non-crystalline In-Ga oxide of metal composition In:Ga = 1:5, Ga atom (bonded to 4 O; 3.90 Å from the defect) at interstitial H (charge -1; as a hydroxyl; nearest metals Ga at 2.4 Å, In at 2.6 Å, Ga at 2.6 Å, Ga at 2.9 Å and In at 3.2 Å); LAK on r²SCAN geometries (remark: such values missed their lab check; a learned potential made the glass; metals trap two of the electrons, and in HSE06 such forms are almost never as stable as charge +1; includes a lasting rearrangement of the glass); NQCC C_Q for Ga-71: -15.1 MHz